DFT results

r²SCAN+rVV10 gives Rb$_2$K$_2$CdP$_2$ (R-3m) (element: K) a lowest frequency by r2SCAN with dispersion forces among the optical phonons at the zone's centre and the waves that double the cell of 22 cm⁻¹.
r²SCAN+rVV10 gives NaHgAs (Pbcm) (element: Na) a lowest frequency by r2SCAN with dispersion forces among the optical phonons at the zone's centre and the waves that double the cell of 13 cm⁻¹.
r²SCAN+rVV10 predicts that NaAuSe (Pnma) (element: Na) has a lowest frequency by r2SCAN with dispersion forces among the optical phonons at the zone's centre and the waves that double the cell of 20 cm⁻¹.